[DFT-PBEsol] 2-atom tin nucleus on the clean TiN(100) surface, lowest-lying isomer found, unreacted with the support (remark: the same calculation in r2SCAN+rVV10 missed its lab check; the program warned about an electronic state): per-atom atomization energy of the supported cluster, to free atoms and the bare surface = 3.29 eV
[rev-vdW-DF2] Ni_4 on Si(111) terminated with 1 ML CH3, counted as one CH3 per top Si atom, lowest-lying isomer found, unreacted with the support (remark: the same calculation in r2SCAN+rVV10 missed its lab check; may include a change of the surface itself; an atom lies within the surface; the program warned about an electronic state; the flat form isn't level): per-atom atomization energy of the supported cluster, to free atoms and the bare surface = 4.01 eV
[DFT-PBEsol] niobium cluster containing 6 atoms, supported on copper(111), lowest-lying isomer found, unreacted with the support (remark: the same calculation in r2SCAN+rVV10 missed its lab check; a larger cell may hold a lower, longer shape; the program warned about an electronic state): per-atom atomization energy of the supported cluster, to free atoms and the bare surface = 6.25 eV
[HSE06+D3(BJ)//r²SCAN+rVV10] W_6 cluster adsorbed on a freestanding MoS2 monolayer with a top-side S vacancy concentration of 1/16, lowest-lying isomer found, unreacted with the support (remark: the same calculation in r2SCAN+rVV10 missed its lab check): per-atom atomization energy of the supported cluster, to free atoms and the bare surface = 5.52 eV
[HSE06+D3(BJ)//r²SCAN+rVV10] Pt_2 cluster on the clean m-HfO2(-111) surface, lowest-lying isomer found, unreacted with the support (remark: the same calculation in r2SCAN+rVV10 missed its lab check; a lower structure may have been missed): per-atom atomization energy of the supported cluster, to free atoms and the bare surface = 3.46 eV
[r²SCAN+rVV10 in VASP] a 4-atom W cluster on monolayer h-BN, lowest form found, unreacted with the surface (remark: this method missed its lab check): per-atom atomization energy of the supported cluster, to free atoms and the bare surface = 3.70 eV
[DFT-PBEsol] 6-atom tin nucleus on the surface of monolayer WSe2, lowest-lying isomer found, unreacted with the support (remark: the same calculation in r2SCAN+rVV10 missed its lab check; the program warned about an electronic state): per-atom atomization energy of the supported cluster, to free atoms and the bare surface = 2.96 eV
[DFT-PBEsol] a 4-atom Sn cluster on bare GaN(10-10), lowest form found, unreacted with the surface (remark: the same calculation in r2SCAN+rVV10 missed its lab check; the program warned about an electronic state): per-atom atomization energy of the supported cluster, to free atoms and the bare surface = 3.62 eV